Computed values

Within PBEsol, LaSn2 [Cmmm, orthorhombic] is found to have a ΔH_f of -0.74 eV atom⁻¹.